Computed values

According to r2SCAN+rVV10, perovskite SrZrO3 with 1 Bi for Sr and 1 Na for Sr in 8 formula units (lowest arrangement found, stress-free, space group P1) (remark: not checked against measurements; functionals give different space groups) has an O contribution to the valence band maximum of 0.85, a Bi contribution to the valence band maximum of 0.12, a Zr contribution to the conduction band minimum of 0.83, a Sr contribution to the conduction band minimum of 0.09 and an O contribution to the conduction band minimum of 0.07. At the GGA-PBEsol level, tetragonal (P42/nmc) ZrO2 with Mg on 3.12% of the cation sites and W on 3.12% of the cation sites (stress-free, one quasi-random Zr30MgWO64 cell) (remark: the same calculation in r2SCAN+rVV10 missed its lab check) shows a total energy difference with respect to the polar Pca2_1 polymorph of 17.3 meV per formula unit. At the PBEsol on rescaled r2SCAN geometries level, a free-standing 0.63 nm diameter [111] nanowire of Nb3Al (space group Pm-3n) (16 atoms per repeat, as Al4Nb12) (remark: not checked against measurements; partly reconstructed from the ideal cut) shows an E − E$_{bulk}$ per atom at 0 K of 1.738 eV/atom and an excess energy per unit nominal surface area at 0 K of 2.53 J/m^2. At the r2SCAN+rVV10//rev-vdW-DF2 level, CH$_{3}$ adsorbed on the Al/Cu-terminated (101) surface of θ-CuAl$_{2}$ (remark: the same calculation in rev-vdW-DF2 missed its lab check) shows an adsorption energy ΔE$_{ads}$ (exothermic negative) of -2.18 eV and a formation energy (reference species: CH$_{4}$(g), H$_{2}$(g)) of 0.17 eV. At the r2SCAN-D4/SMD//B3LYP-D4 level, Si–O bond cleavage in Si(OH)F$_{2}$-OSiH$_{3}$ (a cluster model of SiO$_{2}$) by H$_{2}$F$_{3}$⁻ in aqueous solution (3 further explicit waters, etchant at 1 mol/L, associative path) (remark: this method missed its lab check) shows a free-energy difference at 25 °C (first intermediate, an adduct, minus separated reactants) of -9.4 kJ/mol. At the r²SCAN level, an O atom (bonded to 1 In, 1 Ga and 2 Zn; 2.49 Å from the defect) at interstitial H (charge -1; as H on metal; nearest metals Ga at 1.7 Å, Zn at 1.8 Å, Zn at 2.3 Å, Ga at 2.4 Å and Ga at 3.5 Å) in In-Ga-Zn oxide (amorphous, 1:1:2 metal atomic ratio) (remark: such values missed their lab check; a learned potential made the glass; usually not the lowest form at this charge; the sign means little, as η is near 1) shows a ¹⁷O quadrupole coupling constant (C_Q) of 2.12 MHz and an asymmetry parameter of the nuclear quadrupole interaction of 0.96. At the r2SCAN+rVV10 level, the (001) surface of monoclinic WO$_{3}$, bare at first, after ligand exchange of 0.9 O per nm² at a ratio of 2 Br per O (1.08 nm² cell) shows a no. of broken back bonds (whole cell) of 0. At the r2SCAN+rVV10 on rev-vdW-DF2 geometries level, an ordered monolayer of the carboxylic acid C13H26O2 (R-COOH → RCOO* + ½ H2, R = dodecyl) on bare Ni(111) substrate (3.85 molecules per nm², 1 per cell) (remark: this kind of calculation missed its lab check; such changes were mostly too negative) shows a change in work function after coating (Δφ) of -1.24 eV. At the r2SCAN+rVV10 level, an m-ZrO$_{2}$ (111) slab in vacuum (P21/c, 5 cation layers) (at -3% biaxial strain, bare) (remark: this method missed its lab check) shows an expansion (+) or contraction (−) of the 1–2 cation layer spacing relative to bulk (numbering starts at the outermost layer, both faces averaged) of 0.1 % and an expansion (+) or contraction (−) of the 2–3 cation layer spacing relative to bulk (numbering starts at the outermost layer, both faces averaged) of 1.2 %. According to harmonic transition-state theory on r2SCAN+rVV10//rev-vdW-DF2, the HCOOH* → COOH* + H* step on the (0001) facet of Ru precovered with 1.3 hfac per nm² (1.59 nm² cell, hfac: hexafluoroacetylacetonate) (remark: the same calculation in rev-vdW-DF2 missed its lab check on clean surfaces' barriers; an adsorbed state may be short-lived) has a log10 of the forward rate constant in s⁻¹ at 200 °C of 11.2, a log10 of the forward rate constant in s⁻¹ at 300 °C of 11.5 and a log10 of the forward rate constant in s⁻¹ at 400 °C of 11.6. According to r2SCAN+rVV10, single Re atom on free-standing ML 1H-MoSe$_{2}$ with one empty Se column (at the transition state for passing through) has a vertical distance from the sheet midplane of 0.11 Å, a QTAIM charge of Re of -0.25 e, a Hirshfeld moment on Re of 0.40 μ_B, a net spin magnetization of 1 μ_B, a minimum Re–Mo distance of 2.24 Å and a minimum Re–Se distance of 2.84 Å. According to r²SCAN, P-4m2 Si$_{3}$Ge with 7.5×10²⁰ Pb atoms/cm³ occupying 2.08% of the Si positions (ordered alloy, periodic array of neutral dopants, site beside 2 Si and 2 Ge, at the undoped r2SCAN lattice, site symmetry mm2) (remark: not checked against measurements; another form is close in energy, and other methods may prefer it) has a c-axis strain ε$_{c}$ for an unconstrained cell of 0.378 %, an in-plane lattice strain (⊥ c) on relaxing the cell of 0.378 %, a dopant lattice expansion coefficient β = (Δa/a)/N of 5.02 Å^3 and a calculated band gap change due to dopant-induced lattice strain alone of 0.025 eV. According to ωB97M-V//r2SCAN+rVV10, the ligand transfer F* + Ga(CH3)3 → CH3* + GaF(CH3)2, which hands CH3 to a top Ga atom (originally bonded to 5 F) on fivefold site of GaF$_{3}$(01$\bar{1}$2) (2.01 nm² cell) (remark: not checked against measurements) has an energy of the deepest well located, relative to the separated reactants of -2.56 eV and a reaction energy from the deepest bound state found to the separated products of 2.76 eV. At the r²SCAN level, one additional Ni atom in normal-density a-SiO$_{2}$ (bond-switching model) (charge +1, Fermi level at mid-gap, mean over cells' lowest sites) (remark: not checked against measurements; the glass is a bond-switching model) shows a solution energy referenced to bulk Ni of 2.41 eV and a solution energy (atomic Ni reference) of -2.18 eV. At the transition-state theory on r2SCAN+rVV10 level, the reaction C2H5* → H* + C2H4(g) (β-hydride elimination; the group's β H atom goes to a surface Al atom that is two bonds from its site) at two neighbouring top atoms (Al-C2H5 and Al-H) on H-passivated AlN(0001), except at the reaction site (H on three top atoms in four, 1.00 nm² cell) (remark: not checked against measurements; the products lie above the transition state) shows a log10 of the rate constant in s⁻¹ at 1100 °C of 10.1, a log10 of the rate constant in s⁻¹ at 1350 °C of 10.7 and a log10 of the rate constant in s⁻¹ at 1600 °C of 11.1. According to rev-vdW-DF2//r2SCAN+rVV10, the reaction O-Zr(NMe2)3* + H2O → O-Zr(NMe2)2(OH)* + HNMe2 (co-reactant's ligand exchange; following O-H* + Zr(NMe2)4 → O-Zr(NMe2)3* + HNMe2; the grafted Zr is bonded to one O and two OH of the surface) on hydroxylated hexagonal La$_{2}$O$_{3}$(0001) surface with 10.0 OH/nm² (1.20 nm² cell) (remark: r2SCAN+rVV10 missed its lab check on barriers; a higher saddle may lie on the way; the saddle covers only a later part of the step; the saddle covers only part of the step) has an activation energy of the reverse reaction starting from the adsorbed products of -0.02 eV. At the LAK on r2SCAN geometries level, a Ga atom (bonded to 4 O; 3.76 Å from the defect) at an O vacancy (charge 0; the missing O was bonded to 1 In and 2 Ga; nearest metals Ga at 1.5 Å, Ga at 1.7 Å, In at 2.7 Å, Ga at 3.3 Å and Zn at 3.6 Å) in In-Ga-Zn oxide (amorphous, 3:2:1 metal atomic ratio) (remark: such values missed their lab check; a learned potential made the glass) shows a ⁷¹Ga C_Q of 18.0 MHz. At the HSE06+D3(BJ) level, W_Hf near the a-HfO$_{2}$/monolayer WSe$_{2}$ interface (5.9 Å into the amorphous HfO2 from interface 1, at a site bonded to 7 O) (remark: one site in one model) shows a total spin magnetisation in charge state +1 of 1 μ_B, a W–O bond length, the shortest bond of the W atom, in charge state +1 of 1.983 Å, an intrinsic atomic orbital charge, W atom, q = +1 of 1.87 e and a Hirshfeld spin on the main spin-bearing atom, W, q = +1 of 0.77 μ_B. According to ωB97M-V//r2SCAN+rVV10, Si$_{2}$Cl$_{6}$ on a GaN(0001) slab with OH on three out of four top Ga atoms and H$_{2}$O on the others (coverage 0.95 per nm², reacted: split into Si2O2H2Cl4 (with H2O2 from the surface, unbound) and 2 × Cl (on Ga), 2 Si-Cl bonds opened) (remark: not checked against measurements; the slab has an unscreened polarization field; the surface is metastable, as it has a lower form; other products may be lower) has a reactive chemisorption energy, gas-phase reference (negative = exothermic) of -2.20 eV. At the RPBE//r2SCAN+rVV10 level, the reaction HCl(g) → HCl(surface, split or whole) on amorphous HfO$_{2}$ with 10.0 HCl nm⁻² adsorbed on the clean surface (1.20 nm² cell) (remark: not checked against measurements; a rebuilt layer, which a real surface needn't reach; one patch of a glass that a learned potential made) shows a mean reaction energy between zero coverage and this coverage of -0.66 eV and a mean differential reaction energy over the coverage step from 7.5 per nm² to this coverage of -0.37 eV. At the level of a collision-limit estimate on CCSD(T)//PBE0-D3(BJ), the gas-phase reaction InMe2(CF3) → InMe2 + CF3 (remark: not checked against measurements) shows an upper bound on log10(k∞/s⁻¹) at 200 °C of -11.6, an upper bound on log10(k∞/s⁻¹) at 300 °C of -6.4 and an upper bound on log10(k∞/s⁻¹) at 400 °C of -2.7. According to r2SCAN molecular dynamics, a lattice P atom given an initial recoil energy in gallium(III) phosphide (space group No. 216) (bonded to 4 Ga, 144-atom cell at 0 K, kicked about 3° off [110], 33° from pointing at a bonded neighbour, on a line that passes 0.2 Å from the P atom 3.9 Å ahead, one trajectory after a recoil of 15.7 eV) has a primary knock-on atom (PKA) kinetic energy E$_{k}$ at a simulation time of 3.43 fs of 14.90 eV, a primary knock-on atom (PKA) kinetic energy E$_{k}$ at a simulation time of 5.79 fs of 13.34 eV, a primary knock-on atom (PKA) kinetic energy E$_{k}$ at a simulation time of 8.31 fs of 10.91 eV, a primary knock-on atom (PKA) kinetic energy E$_{k}$ at a simulation time of 12.7 fs of 7.48 eV, a primary knock-on atom (PKA) kinetic energy E$_{k}$ at a simulation time of 17.69 fs of 7.59 eV and a primary knock-on atom (PKA) kinetic energy E$_{k}$ at a simulation time of 25.9 fs of 6.71 eV. At the optB88-vdW//rev-vdW-DF2 level, the reaction TiCpCl3* → TiCpCl2* + Cl* on Al-terminated Al3Ti(110) precovered with 17.1 H per nm² (1.4 nm² cell) (remark: the same calculation in rev-vdW-DF2 missed its lab check on clean surfaces' barriers; the layer rearranges into a higher form than its reference, and a lower one may exist; the search may have missed a lower arrangement of the layer; any barrier to entering the layer is left out) shows an apparent activation energy relative to the gas-phase reactant of -1.02 eV. At the r²SCAN level, an O vacancy near the interface of GeO2 on Ge(001) (5.1 Å into the amorphous GeO2 from interface 2, total charge 0, reaction: Ge-Ge + a free H atom → Ge• + H-Ge, or a bridge of H) (remark: one path at one site in one model; the start was held apart, and is no minimum; a doubtful saddle; may include a change elsewhere in the stack; no saddle lies above both ends; not checked against measurements) shows a ΔE‡ (forward) of 0.00 eV.